Calculated properties

crystal & case & theory & remark & ¹¹⁵In quadrupolar coupling constant C_Q [MHz] \\
\hline
amorphous In-Ga-Zn-O (In:Ga:Zn = 3:2:1) & In atom (bonded to 5 O; to 4 O without the defect; 2.45 Å from the defect) at interstitial H (charge +1; as a hydroxyl; nearest metals In at 2.4 Å, In at 2.6 Å, Ga at 3.0 Å, In at 3.1 Å and In at 3.3 Å) & HSE06 on r2SCAN geometries & such values missed their lab check, which had only other elements; a learned potential made the glass & -329 \\